Formula; Symmetry; Method; Remark; Bulk over shear modulus; Longitudinal sound speed [km/s]; Transverse sound speed [km/s]; Mean sound speed [km/s]; Debye temperature [K]; Minimum lattice thermal conductivity [W/(m K)]
Nb3W2Mo3; Immm; r²SCAN; metallic, and in good metals electrons carry most of the heat; 2.29; 5.75; 3.02; 3.38; 396; 1.0
H4Rb2Zn; Pnma; r²SCAN; -; 1.50; 3.22; 1.92; 2.12; 239; 0.56
MoV5W2; I4/mmm; r²SCAN; metallic, and in good metals electrons carry most of the heat; 4.54; 5.15; 2.12; 2.40; 296; 0.89
GeIr2La; I4_1/amd; r²SCAN; metallic, and in good metals electrons carry most of the heat; 2.63; 4.38; 2.20; 2.47; 272; 0.67